Calculated properties

TASK on r2SCAN geometries run on InGaZnO4 (R3m) with Mn on 11.1% of the Zn sites (1.4×10²¹ cm⁻³), crystal with Ga and Zn in separate layers, periodic array of neutral dopants, at the undoped r2SCAN lattice, no spin-orbit coupling (remark: not checked against measurements; the valence band edge is ill-defined) finished: calculated average energy of the lowest majority-spin Mn d gap state above the VB edge = 0.27 eV, calculated bottom of the lowest majority-spin Mn d level in the gap (above the valence band edge) = 0.24 eV, calculated E_top of the lowest majority-spin Mn d gap level, E − E_VBM = 0.30 eV, filling of the lowest majority-spin Mn d level in the gap = 100 %, share on Mn of the lowest majority-spin Mn d level in the gap = 68 %